r2SCAN+rVV10 gives the reaction SiCl2(g) + CH3* → CH2(SiHCl2)* (insertion in a surface bond) at a surface Si atom on otherwise H-covered 4H-SiC(11-20) (a neighbouring C bears H, 1.07 nm² cell) a Si-C distance at the transition state (a bond that the reaction forms) of 2.25 Å, a Si-H distance at the transition state (a bond that the reaction forms) of 1.49 Å, a C-H distance at the transition state (a bond that the reaction breaks) of 1.65 Å and a lower bound on the transition state's imaginary frequency of 1259 cm-1.